- Sc3Zn4Si2 [P-62m]: DFT (r2SCAN) volume 16 Å³ per atom
- silver gallium disulfide (AgGaS2) [R-3m], strained +1.5% in shear between [11-20] and [1-100]: hybrid DFT (HSE06) (remark: doubtful) mean electron effective mass 0.33 electron masses
- Co3Ag3Cu [Cm]: hybrid DFT (HSE06) (remark: doubtful: it includes the strain energy of another functional's geometry) formation energy 0.1 eV per atom
- Ga2Si2S7 [C2/m]: DFT (r2SCAN) mean distance from the S site to its first shell of neighbours 2.144 Å
- V2MoPb [Ama2]: hybrid DFT (HSE06) (remark: doubtful: it includes the strain energy of another functional's geometry) formation energy 0.2 eV per atom
- InB4N5 [Imm2]: DFT (PBEsol) lowest optical phonon at the zone centre (negative if imaginary) 158.6 cm⁻¹, onset of strong absorption (10 per μm) 4.023 eV, reflectance at 589 nm 18.37 %, refractive index at 589 nm 2.500, extinction coefficient at 589 nm 0.003, refractive index at 193 nm 2.744
- MgAl2ZrO6 [P-3m1]: DFT (r2SCAN) calculated band gap 2.0 eV
- NbW4 [I4/m]: PET-OMat-S (machine-learned potential) lowest optical phonon at the zone centre (negative if imaginary) 139.1 cm⁻¹
- niobium(II) oxide (NbO) [Pm-3m]: DFT (r2SCAN) lattice constant a 4.217 Å, density 7.233 g/cm³, mean distance to the nearest neighbour 2.109 Å, shortest distance from Nb to its first shell of neighbours 2.109 Å, longest distance from Nb to its first shell of neighbours 2.109 Å [experiment: a = 4.2 Å (NaCl type with ordered vacancies, at 1:1 composition, vacancies on both sublattices), density = 7.3 g/cm³ (X-ray)]
- BaOsF6 [R-3m], pressure: 10 GPa: DFT (r2SCAN) net magnetic moment 0.2 μB per atom
- CSe2 [P42/mnm], at 4.5 GPa: r2SCAN+rVV10 lowest optical phonon at the zone centre (negative if imaginary) 62.15 cm⁻¹
- CoRu2Pd3 [R32]: hybrid DFT (HSE06) net magnetic moment 1.3 μB per atom